formula & case & method & remark & result \\
\hline
a-InGaZnO (In:Ga:Zn = 3:1:2) & In atom (bonded to 4 O; to 5 O without the defect; 2.46 Å from the defect) at an O vacancy with one H 3.3 Å away (charge -1; as H on metal; the missing O was bonded to 3 In and 1 Zn; the metals nearest to the vacant site are In at 1.7 Å, In at 2.1 Å, In at 2.5 Å, In at 2.7 Å and Zn at 3.7 Å) & HSE06 on r2SCAN geometries & such values missed their lab check, which had only other elements; a learned potential made the glass; it may ionize in a larger cell; metals trap two of the electrons, and in HSE06 such forms are almost never as stable as charge +1 & QCC C_Q for In-115 -311 MHz \\
amorphous In-Ga-Zn oxide (In:Ga:Zn = 2:3:1) & In atom (bonded to 5 O; to 6 O without the defect; 2.46 Å from the defect) at interstitial H (charge -1; as H on metal; nearest metals In at 1.8 Å, Ga at 1.9 Å, In at 2.5 Å, Zn at 2.6 Å and In at 3.2 Å) & HSE06 on r2SCAN geometries & such values missed their lab check, which had only other elements; a learned potential made the glass; usually not the lowest form at this charge & QCC C_Q for In-115 -66 MHz \\
amorphous In-Ga-Zn oxide (In:Ga:Zn = 3:1:1) & In atom (bonded to 5 O at 2.06 to 2.28 Å), defect-free, quenched sample 6 & HSE06 on r2SCAN geometries & such values missed their lab check, which had only other elements; a learned potential made the glass & QCC C_Q for In-115 -319 MHz \\
amorphous oxide of In and Zn in the atomic ratio 2:1 & In atom (bonded to 5 O; 3.69 Å from the defect) at an O vacancy with one H 3.7 Å away (charge -1; as H on metal; the missing O was bonded to 1 In and 2 Zn; the metals nearest to the vacant site are Zn at 1.7 Å, In at 1.8 Å, Zn at 1.8 Å, Zn at 3.0 Å and In at 3.4 Å) & DFT (r2SCAN) & such values missed their lab check, which had only other elements; a learned potential made the glass; it may ionize in a larger cell; metals trap two of the electrons, and in HSE06 such forms are almost never as stable as charge +1 & QCC C_Q for In-115 -169 MHz; quadrupolar asymmetry parameter η$_{Q}$ 0.83 \\
amorphous In-Ga oxide (In:Ga = 1:2) & In atom (bonded to 6 O at 2.09 to 2.62 Å), defect-free, quenched sample 3 & HSE06 on r2SCAN geometries & such values missed their lab check, which had only other elements; a learned potential made the glass & QCC C_Q for In-115 284 MHz \\
amorphous oxide of In and Ga in the atomic ratio 2:1 & In atom (bonded to 6 O; 3.56 Å from the defect) at an O vacancy holding one H (charge -1; as H on metal; the missing O was bonded to 1 In and 2 Ga; nearest metals In at 1.7 Å, Ga at 1.9 Å, Ga at 2.4 Å, In at 3.2 Å and Ga at 3.4 Å) & DFT (r2SCAN) & such values missed their lab check, which had only other elements; a learned potential made the glass; it may ionize in a larger cell; metals trap two of the electrons, and in HSE06 such forms are almost never as stable as charge +1 & QCC C_Q for In-115 146 MHz; quadrupolar asymmetry parameter η$_{Q}$ 0.62 \\
a-InGaZnO (In:Ga:Zn = 4:1:1) & In atom (bonded to 5 O; 3.99 Å from the defect) at an O vacancy with one H 3.6 Å away (charge -1; as H on metal; the missing O was bonded to 2 In, 1 Ga and 1 Zn; the metals nearest to the vacant site are Zn at 1.8 Å, In at 1.8 Å, Zn at 2.5 Å, In at 2.7 Å and In at 3.5 Å) & LAK on r2SCAN geometries & such values missed their lab check, which had only other elements; a learned potential made the glass; it may ionize in a larger cell; metals trap two of the electrons, and in HSE06 such forms are almost never as stable as charge +1 & QCC C_Q for In-115 -255 MHz \\
amorphous In-Ga-Zn oxide (In:Ga:Zn = 5:1:3) & In atom (bonded to 5 O; 3.82 Å from the defect) at an O vacancy holding two H (charge +2; as one H on metal and a hydroxyl; the missing O was bonded to 2 In and 2 Zn; nearest metals In at 1.9 Å, Zn at 2.1 Å, Zn at 2.2 Å, In at 2.6 Å and Zn at 3.7 Å) & DFT (r2SCAN) & such values missed their lab check, which had only other elements; a learned potential made the glass & QCC C_Q for In-115 245 MHz; quadrupolar asymmetry parameter η$_{Q}$ 0.70 \\
a-InGaZnO (In:Ga:Zn = 3:2:1) & In atom (bonded to 6 O; 3.51 Å from the defect) at an O vacancy holding one H (charge +1; as H on metal; the missing O was bonded to 1 Ga and 3 Zn; nearest metals Ga at 1.8 Å, Zn at 2.1 Å, Zn at 2.4 Å, Zn at 2.5 Å and In at 3.2 Å) & LAK on r2SCAN geometries & such values missed their lab check, which had only other elements; a learned potential made the glass & QCC C_Q for In-115 181 MHz \\
amorphous In-Ga oxide (In:Ga = 1:1) & In atom (bonded to 6 O; 3.44 Å from the defect) at an O vacancy holding one H (charge +1; as H on metal; the missing O was bonded to 2 In and 2 Ga; nearest metals Ga at 1.6 Å, In at 2.2 Å, In at 2.3 Å, Ga at 2.6 Å and Ga at 3.6 Å) & HSE06 on r2SCAN geometries & such values missed their lab check, which had only other elements; a learned potential made the glass; the sign means little, as η is near 1 & QCC C_Q for In-115 248 MHz \\
amorphous oxide of In and Zn in the atomic ratio 5:1 & In atom (bonded to 6 O at 2.07 to 2.42 Å), melt-quench model no. 3, without defects & DFT (r2SCAN) & such values missed their lab check, which had only other elements; a learned potential made the glass & QCC C_Q for In-115 144 MHz; quadrupolar asymmetry parameter η$_{Q}$ 0.88 \\
amorphous oxide of In and Zn in the atomic ratio 1:1 & In atom (bonded to 6 O at 2.07 to 2.39 Å), melt-quench model no. 7, without defects & HSE06 on r2SCAN geometries & such values missed their lab check, which had only other elements; a learned potential made the glass & QCC C_Q for In-115 179 MHz \\
amorphous oxide of In and Zn in the atomic ratio 1:2 & In atom (bonded to 5 O; 2.75 Å from the defect) at an O vacancy (charge +2; the missing O was bonded to 1 In and 3 Zn; nearest metals Zn at 2.5 Å, In at 2.8 Å, Zn at 2.9 Å, Zn at 3.0 Å and Zn at 3.1 Å) & DFT (r2SCAN) & such values missed their lab check, which had only other elements; a learned potential made the glass; the sign means little, as η is near 1 & QCC C_Q for In-115 190 MHz; quadrupolar asymmetry parameter η$_{Q}$ 0.98 \\
a-InGaZnO (In:Ga:Zn = 4:2:3) & In atom (with a share of the trapped electrons; neighbours O at 2.09, 2.16 and 2.17 Å; nearest metal In at 2.82 Å; 1.73 Å from the defect) at an O vacancy holding one H (charge -1; as H on metal; the missing O was bonded to 2 In and 2 Zn; nearest metals In at 1.7 Å, In at 2.1 Å, Zn at 2.3 Å, Zn at 2.3 Å and In at 3.2 Å) & LAK on r2SCAN geometries & such values missed their lab check, which had only other elements; a learned potential made the glass; metals trap two of the electrons, and in HSE06 such forms are almost never as stable as charge +1 & QCC C_Q for In-115 -236 MHz; quadrupolar asymmetry parameter η$_{Q}$ 0.32 \\
amorphous-phase InGaZnO$_{4}$ & In atom (bonded to 5 O; 3.68 Å from the defect) at an O vacancy with one H 3.5 Å away (charge -1; as H on metal; the missing O was bonded to 3 In and 1 Ga; the metals nearest to the vacant site are In at 1.6 Å, In at 1.8 Å, In at 2.2 Å, Zn at 3.5 Å and Ga at 3.6 Å) & LAK on r2SCAN geometries & such values missed their lab check, which had only other elements; a learned potential made the glass; metals trap two of the electrons, and in HSE06 such forms are almost never as stable as charge +1 & QCC C_Q for In-115 -120 MHz \\
amorphous oxide of In and Zn in the atomic ratio 1:5 & In atom (bonded to 6 O at 2.11 to 2.31 Å), melt-quench model no. 6, without defects & HSE06 on r2SCAN geometries & such values missed their lab check, which had only other elements; a learned potential made the glass & QCC C_Q for In-115 199 MHz \\
amorphous oxide of In and Ga in the atomic ratio 3:1 & In atom (neighbours O at 2.09, 2.14, 2.20, 2.28 and 2.51 Å; H at 1.86 Å; nearest metal In at 3.06 Å; 1.86 Å from the defect) at an O vacancy holding one H (charge +1; as H on metal; the missing O was bonded to 3 In and 1 Ga; nearest metals In at 2.0 Å, In at 2.4 Å, Ga at 2.5 Å, In at 2.6 Å and In at 2.8 Å) & LAK on r2SCAN geometries & such values missed their lab check, which had only other elements; a learned potential made the glass; includes a lasting rearrangement of the glass & QCC C_Q for In-115 231 MHz; quadrupolar asymmetry parameter η$_{Q}$ 0.53 \\
a-InGaZnO (In:Ga:Zn = 1:4:1) & In atom (bonded to 6 O; 3.55 Å from the defect) at an O vacancy holding one H (charge -1; as H on metal; the missing O was bonded to 1 In and 2 Ga; nearest metals Ga at 1.8 Å, Ga at 2.0 Å, In at 2.5 Å, Zn at 3.3 Å and Ga at 3.4 Å) & LAK on r2SCAN geometries & such values missed their lab check, which had only other elements; a learned potential made the glass; it may ionize in a larger cell; metals trap two of the electrons, and in HSE06 such forms are almost never as stable as charge +1 & QCC C_Q for In-115 133 MHz \\
a-InGaZnO (In:Ga:Zn = 1:3:6) & In atom (neighbours O at 2.11, 2.16, 2.17, 2.17 and 2.30 Å; H at 1.82 Å; nearest metal Zn at 3.16 Å; 1.82 Å from the defect) at interstitial H (charge -1; as H on metal; nearest metals In at 1.8 Å, Zn at 1.9 Å, Zn at 2.5 Å, Zn at 3.0 Å and Zn at 3.0 Å) & DFT (r2SCAN) & such values missed their lab check, which had only other elements; a learned potential made the glass; usually not the lowest form at this charge & QCC C_Q for In-115 -218 MHz; quadrupolar asymmetry parameter η$_{Q}$ 0.55 \\
amorphous In2O3 & In atom (neighbours O at 2.09, 2.13, 2.15, 2.28, 2.31 and 2.35 Å; nearest metal In at 3.16 Å; 2.55 Å from the defect) at interstitial H (charge +1; as a hydroxyl; nearest metals In at 2.6 Å, In at 2.6 Å, In at 2.6 Å, In at 2.7 Å and In at 2.8 Å) & DFT (r2SCAN) & such values missed their lab check, which had only other elements; a learned potential made the glass & QCC C_Q for In-115 -183 MHz; quadrupolar asymmetry parameter η$_{Q}$ 0.82 \\
amorphous In-Ga-Zn oxide (In:Ga:Zn = 2:1:2) & In atom (bonded to 5 O at 2.03 to 2.21 Å), defect-free, quenched sample 5 & DFT (r2SCAN) & such values missed their lab check, which had only other elements; a learned potential made the glass & QCC C_Q for In-115 226 MHz; quadrupolar asymmetry parameter η$_{Q}$ 0.85 \\
amorphous oxide of In and Zn in the atomic ratio 1:3 & In atom (bonded to 6 O at 2.13 to 2.27 Å), melt-quench model no. 6, without defects & HSE06 on r2SCAN geometries & such values missed their lab check, which had only other elements; a learned potential made the glass & QCC C_Q for In-115 -135 MHz \\
a-InGaZnO (In:Ga:Zn = 10:1:1) & In atom (bonded to 5 O; to 6 O without the defect; 2.77 Å from the defect) at an O vacancy (charge +2; the missing O was bonded to 3 In and 1 Ga; nearest metals Ga at 2.2 Å, In at 2.3 Å, In at 2.8 Å and Ga at 3.9 Å) & LAK on r2SCAN geometries & such values missed their lab check, which had only other elements; a learned potential made the glass; includes a lasting rearrangement of the glass & QCC C_Q for In-115 -269 MHz \\
amorphous In-Ga-Zn oxide (In:Ga:Zn = 2:1:3) & In atom (bonded to 5 O and 1 H; to 6 O without the defect; 2.16 Å from the defect) at an O vacancy holding one H (charge +1; as H on metal; the missing O was bonded to 2 In, 1 Ga and 1 Zn; nearest metals Ga at 1.7 Å, In at 2.2 Å, In at 2.5 Å, Zn at 2.5 Å and Ga at 3.2 Å) & LAK on r2SCAN geometries & such values missed their lab check, which had only other elements; a learned potential made the glass & QCC C_Q for In-115 -216 MHz \\
amorphous oxide of In and Ga in the atomic ratio 1:5 & In atom (bonded to 5 O; 2.72 Å from the defect) at an O vacancy holding two H (charge +2; as one H on metal and a hydroxyl; the missing O was bonded to 3 Ga; nearest metals Ga at 1.9 Å, Ga at 2.2 Å, Ga at 2.3 Å, In at 3.5 Å and Ga at 3.7 Å) & DFT (r2SCAN) & such values missed their lab check, which had only other elements; a learned potential made the glass & QCC C_Q for In-115 247 MHz; quadrupolar asymmetry parameter η$_{Q}$ 0.12 \\
a-InGaZnO (In:Ga:Zn = 5:1:6) & In atom (bonded to 6 O; 3.36 Å from the defect) at interstitial H (charge -1; as H on metal; nearest metals Zn at 1.6 Å, Zn at 1.7 Å, In at 3.1 Å, In at 3.4 Å and Zn at 3.4 Å) & DFT (r2SCAN) & such values missed their lab check, which had only other elements; a learned potential made the glass; usually not the lowest form at this charge; includes a lasting rearrangement of the glass & QCC C_Q for In-115 -188 MHz; quadrupolar asymmetry parameter η$_{Q}$ 0.79 \\